With TASK, we obtain for interstitial Si near the interface of SiO2 on Si(001) (model 3) (4.2 Å into the amorphous SiO2 from interface 1, bonded to 4 O at charge +2, bonded to 3 O + 1 Si at charge 0) (remark: one site in one model; shallow levels aren't counted; the defect moves or rebonds away from this site) a single stable charge state over the full range of E_F in the Si gap of 0.00 e.